First-principles data

Calculations on ordered Cd₀.₂₅Zn₀.₇₅O (P3m1, no. 156) with r2SCAN yield a lattice constant a of 3.299 Å and a lattice constant c of 21.76 Å.
With r2SCAN+D3(BJ), we obtain for antimony replacing tellurium (site 3 of 4) in MoSeTe (Pm, no. 6) (12.5% Sb doping) a lattice constant a of 6.144 Å, a lattice constant b of 3.349 Å, a lattice constant c of 13.54 Å, a mean distance from the doped site to its 3 nearest neighbours of 2.748 Å and a change in volume per atom of -0.520 %.
With PBE, we obtain for sulfur replacing carbon in Zr₃CN (R3c, no. 161) (25% S doping) a lattice constant a of 5.772 Å, a lattice constant c of 16.10 Å, a mean distance from the doped site to its 6 nearest neighbours of 2.483 Å and a change in volume per atom of 3.398 %.
Calculations on HfZr2N3 (I4/mmm) with PBE yield a lattice constant a of 3.237 Å, a lattice constant c of 13.74 Å, a density of 9.298 g/cm³, a mean distance to the nearest neighbour of 2.259 Å and a shortest distance between two atoms of 2.228 Å.
Calculations on Ba₃Sr₂Ta₂Nb₂O₁₅ (P3m1, no. 156) with PBEsol yield a lattice constant a of 5.719 Å and a lattice constant c of 11.63 Å.
Calculations on Cd₄S₂TeSe (I4̄2m, no. 121) with PBEsol yield a lattice constant a of 6.068 Å and a lattice constant c of 12.09 Å.
Calculations on LaYSc2O6 (I-42m) with PBEsol yield a lattice constant a of 5.597 Å, a lattice constant c of 8.017 Å, a density of 5.471 g/cm³, a mean distance to the nearest neighbour of 2.117 Å and a mean distance from Sc to its 6 nearest neighbours of 2.057 Å.
With PBE, we obtain for tin replacing silicon in C54-TiSi₂ (doped at 1 in 24, biaxially strained by +2.4% in the (001) plane) a lattice constant a of 4.919 Å, a lattice constant b of 8.463 Å, a lattice constant c of 8.576 Å, a mean distance from the doped site to its 10 nearest neighbours of 2.810 Å and a change in volume per atom of 0.769 %.
Calculations on ordered AlSe₀.₅S₀.₅ (P3m1, no. 156) with PBE+D3(BJ) yield a lattice constant a of 3.637 Å, a lattice constant c of 15.98 Å, a density of 2.994 g/cm³, a mean distance to the nearest neighbour of 2.382 Å and a mean spacing of the layers of 7.989 Å.
With PBEsol, we obtain for antimony replacing tellurium in ordered MgS₀.₇₅Te₀.₂₅ (P3m1, no. 156) (1/4 substitution) a lattice constant a of 4.095 Å, a lattice constant c of 13.68 Å, a mean distance from the doped site to its 4 nearest neighbours of 2.729 Å and a change in volume per atom of -0.328 %.
Calculations on zirconium replacing tantalum in Li₂TaNbO₆ (R3, no. 146) (1/4 substitution) with PBEsol yield a lattice constant a of 5.153 Å, a lattice constant c of 13.88 Å, a mean distance from the doped site to its 6 nearest neighbours of 2.081 Å and a change in volume per atom of 1.215 %.
Calculations on nitrogen replacing carbon (site 1 of 7) in Si₈C₇Ge (Pm, no. 6) (7.14% N doping) with PBEsol (remark: doubtful: the cells may differ in a second way, such as a distortion that only some of them made, so their differences needn't come from the stated change) yield a lattice constant a of 5.538 Å, a lattice constant b of 3.103 Å, a lattice constant c of 10.46 Å and a change in volume per atom of -1.047 %.
With PBEsol, we obtain for oxygen replacing nitrogen (site 2 of 3) in Ga₂NAs (P3m1, no. 156) (16.7% O doping) a lattice constant a of 3.614 Å, a lattice constant c of 17.89 Å, a mean distance from the doped site to its 4 nearest neighbours of 2.094 Å and a change in volume per atom of 1.497 %.
Calculations on aluminum replacing platinum in PtPd₂NiSi₂ (P4̄m2, no. 115) (1/4 substitution) with PBEsol yield a lattice constant a of 3.908 Å, a lattice constant c of 5.714 Å, a mean distance from the doped site to its 10 nearest neighbours of 2.652 Å and a change in volume per atom of 0.707 %.
Calculations on SnGeHfSiO8 (Imm2) with PBEsol yield a lattice constant a of 6.417 Å, a lattice constant b of 6.523 Å, a lattice constant c of 5.999 Å, a density of 6.957 g/cm³, a mean distance to the nearest neighbour of 1.865 Å and a mean distance from Si to its 6 nearest neighbours of 1.831 Å.
Calculations on substitutional boron in a sheet of C (1/32 substitution) with PBEsol yield a lattice constant a of 2.472 Å, a height between the outermost atoms of 0.000 Å, a mean distance from the doped site to its 3 nearest neighbours of 1.491 Å and a change in area per atom of 1.029 %.